First-principles data

[PET-OMAD-S (machine-learned potential)] SrMg₅ (#216): formation energy = -0.03 eV per atom
[HSE06+D3] AlSCl (P3m1): lattice constant a = 3.624 Å, lattice constant c = 6.315 Å, density = 2.184 g/cm³, mean distance to the nearest neighbour = 2.150 Å, mean distance from S to its 3 nearest neighbours = 2.300 Å [observed: AlSCl (orthorhombic): density 1.87 g/cm³]